| Compound | Space group | Method | Result |
|---|---|---|---|
| Au3Ni2Hf3 | P-62m | r²SCAN | mean Bader charge (Hf) 1.76 e; mean Bader charge (Ni) -1.00 e; mean Bader charge (Au) -1.09 e |
| GaSbO3 | Cc | r²SCAN | volume 14.8 Å³ per atom |
| Pt3PdSi2 | Pmc21 | r²SCAN | formation energy -0.70 eV per atom |
| AlCo2YC | Cmcm | r²SCAN | unscreened plasma energy of free electrons 3.20 eV; least unscreened plasma energy over polarisations 2.81 eV; lowest plasmon 16.82 eV; sunlight absorbed by an opaque piece 47 %; daylight through a 10 nm film 25 %; width of hyperbolic range 0.00 eV |